- HfTi7N8O4 in Imm2: MACE-MPA-0 (machine-learned potential) Voigt–Reuss–Hill shear modulus 40.44 GPa, E_Hill 111.0 GPa, Hill-averaged Poisson ratio 0.372, polycrystalline longitudinal sound velocity 7.183 km s⁻¹, transverse elastic wave velocity in the polycrystal 3.238 km s⁻¹, Debye temperature ΘD from the average sound velocity 442.4 K